First-principles data

Compound  Symmetry  System  Functional  Remark  Result
tetragonal MnCrSnO$_{6}$(100) slab  P4$_{2}$nm, no. 102  terminated by 2 O, with O beneath, from the bulk band edges  r2SCAN+U  -  ionisation energy 7.8 eV
α-aluminum(III) oxide  R$\bar{3}$c, no. 167  Ti replacing Al  HSE06  -  emission linewidth at 300 K for electron capture by the +1 charge state 0.86 eV
orthorhombic Ag$_{2}$MgGeS$_{4}$  Pmn2$_{1}$, no. 31  -  r2SCAN  -  ΔE$_{hull}$ 8 meV atom⁻¹; cohesion energy 3.54 eV atom⁻¹; ρ$_{calc}$ 4.09 g cm⁻³
tetragonal AgZn$_{2}$GaO$_{4}$(110) slab  I$\bar{4}$2m, no. 121  O-terminated, with 2 Zn beneath, from the bulk band edges  r2SCAN  -  ionisation energy 6.1 eV
tetragonal BaRuZn$_{2}$Ga(110) slab  P4/mmm, no. 123  terminated by half a layer of Zn, with BaRuGa beneath  r2SCAN  -  scalar surface stress ½ Tr f (positive if tensile) 0.4 N/m
hexagonal sodium hydrogen phosphoramidate  P6$_{3}$, no. 173  S replacing N, in equilibrium with the host's decomposition products  r2SCAN with HSE06 band edges  -  formation energy with the Fermi level at midgap 2.03 eV
chalcopyrite zinc tin nitride  I$\bar{4}$2d, no. 122  Sn self-interstitial  r2SCAN with HSE06 band edges  further charges may be stable  (4+/3+) defect level above the top of the valence band 1.05 eV; (4+/3+) defect level below the bottom of the conduction band 0.12 eV; (3+/2+) defect level above the top of the valence band 1.11 eV; (3+/2+) defect level below the bottom of the conduction band 0.07 eV; (2+/+) defect level above the top of the valence band 1.14 eV; (2+/+) defect level below the bottom of the conduction band 0.03 eV
double perovskite Ba2ScTaO6  Fm-3m  Ta vacancy, in the growth that favours it most  r2SCAN with HSE06 band edges  -  formation energy with the Fermi level at midgap 3.17 eV
rhombohedral K$_{3}$Au$_{3}$Sb$_{2}$  R$\bar{3}$m, no. 166  Te replacing Sb, growth conditions most conducive to defect formation  r2SCAN+rVV10 with HSE06 band edges  -  formation energy with the Fermi level at midgap 0.46 eV
tetragonal rubidium niobate  P4mm, no. 99  Tb replacing Rb  HSE06  further charges may be stable; 4f levels left out  (2+/+) defect level above the top of the valence band 3.01 eV; (2+/+) defect level below the bottom of the conduction band 0.06 eV; (+/0) defect level above the top of the valence band 3.05 eV; (+/0) defect level below the bottom of the conduction band 0.01 eV
double perovskite La$_{2}$ZnRhO$_{6}$(010) slab  -  terminated by half a layer of O, with half a layer of O, La, O, ZnRh, O, La, 2 O, 2 O and La beneath  r2SCAN  -  O surface-atom displacement along the outward normal, referenced to the slab center -0.16 Å
orthorhombic BaCaMgAsP  Cmc2$_{1}$, no. 36  P monovacancy  r2SCAN+rVV10 with HSE06 band edges  further charges may be stable  number of singly occupied orbitals in the +2 charge state 1; number of singly occupied orbitals in the +1 charge state 0.00
RhPSe  P213  neutral P vacancy, P-rich  r2SCAN  ends as Se on P's site beside a vacancy of Se  formation energy E$_{f}$ 3.0 eV
orthorhombic manganese monophosphide(001) slab  -  P-terminated, with Mn beneath  r2SCAN  -  vacuum work function 5.2 eV
MgO  Fm-3m  Li on Mg's site next to a vacancy of O  HSE06  shallow levels aren't counted  maximum stable defect charge q 1 e; minimum stable defect charge q -1 e
monoclinic ZrO2  P21/c  Mg on Zr's site next to N on O's site  PBE0  Mg_Zr–N_O(+5) has rearranged away from the named sites; Mg_Zr–N_O(+5) may not be converged  pairing energy for (Mg$_{\mathrm{Zr}}$-N$_{\mathrm{O}}$)[5+] formed from Mg$_{\mathrm{Zr}}$[0] + N$_{\mathrm{O}}$[5+] (positive means attraction) 3.12 eV
trigonal SbB$_{2}$O$_{4}$F(10$\bar{1}$0) slab  P3$_{2}$, no. 145  O-terminated, with SbF beneath, from the bulk band edges  r2SCAN  -  ionisation energy 7.4 eV
orthorhombic Al$_{2}$SiO$_{5}$  Pnnm, no. 58  H interstitial, growth conditions most conducive to defect formation  r2SCAN with HSE06 band edges  -  formation energy with the Fermi level at midgap 1.12 eV
orthorhombic perovskite strontium hafnium oxide  Pnma, no. 62  Ce replacing Sr  r2SCAN with HSE06 band edges  further charges may be stable  (2+/+) defect level above the top of the valence band 2.33 eV; (2+/+) defect level below the bottom of the conduction band 3.52 eV; (+/0) defect level above the top of the valence band 5.35 eV; (+/0) defect level below the bottom of the conduction band 0.51 eV
tetragonal ordered HgTe$_{0.5}$S$_{0.5}$  P$\bar{4}$m2, no. 115  -  r2SCAN+rVV10  -  minimum mercury–sulfur bond distance d$_{min}$ 2.60 Å; minimum mercury–tellurium bond distance d$_{min}$ 2.79 Å
Yb3Pd2Ga9  Immm  (011) surface, ending in Ga over Ga and Yb  r2SCAN  -  vacuum work function 4.2 eV
monoclinic HfO2  P21/c  N on O's site next to interstitial H  HSE06  the host may rearrange around N_O–H_i(+5); N_O–H_i(+5) may not be converged  (5+/2+) defect level above the top of the valence band 0.98 eV; (5+/2+) defect level below the bottom of the conduction band 4.71 eV
monoclinic C$_{6}$H$_{2}$Cl$_{3}$OTl(001) slab  C2/c, no. 15  H-terminated, with Cl beneath, from the bulk band edges  HSE06  -  E$_{vac}$ − E$_{CBM}$ 2.2 eV
Cu3Au-type MnZn$_{3}$(100) slab  -  terminated by 2 Zn, with MnZn beneath  r2SCAN  -  vacuum work function 4.3 eV